Crystal, Symmetry, Method, Conduction-band effective mass [m_0]
AlGa2N4Sc, "Pm, No. 6", r2SCAN+rVV10, 0.26
ordered In0.5Al0.5N, "P3m1, No. 156", PBE, 0.14
Ga2InP3, "P3m1, No. 156", r2SCAN, 0.11
Al2GaInO6, "R3, No. 146", SCAN, 0.30